{"compound": "a-InGaZnO₄", "system": "In atom (bonded to 5 O; 3.46 Å from the defect) at interstitial H (charge -1; as a hydroxyl; nearest metals Zn at 2.6 Å, Zn at 2.7 Å, In at 2.7 Å, Ga at 3.1 Å and Ga at 3.3 Å)", "method": "HSE06 on r²SCAN geometries", "remark": "such values missed their lab check, which had only other elements; a learned potential made the glass; metals trap two of the electrons, and in HSE06 such forms are almost never as stable as charge +1; includes a lasting rearrangement of the glass", "quadrupole coupling constant C_Q of ¹¹⁵In [MHz]": -269}